## amorphous InGaZnO4 of low density (4.75 g/cm³), In atom (bonded to 5 O at 2.08 to 2.25 Å), defect-free, quenched sample 7
r2SCAN with semicore states results
remark: such values missed their lab check, which had only other elements; a learned potential made the glass
C_Q(¹¹⁵In): 246 MHz

## the gas-phase reaction Rh(acac)3 → Rh(acac)2(CH3) + CH3C(O)CHCO, acac: acetylacetonate
ωB97M-V//PBE0-D3(BJ) results
remark: not checked against measurements
ΔH_298K of reaction: 198.2 kJ mol⁻¹